According to HSE06, Hf4Au4In3Ga (P-43m, #215) has a formation energy per atom of -0.49 eV per atom.
At the PBEsol level, V2AuCu (P4/mmm, #123) shows an atomic volume of 13.5 Å³/atom.
According to r2SCAN, HfNbTi2C4 (P2/m, #10) has a total EPC strength λ of 0.429 and an electron mean free path (EMFP) at 300 K of 8.269 nm.
At the PBEsol level, Y6Pd2LiAg3 (I4mm, #107) shows a density of electronic states g(E) within roughly 0.4 eV on either side of the Fermi level of 0.779 states/eV per atom.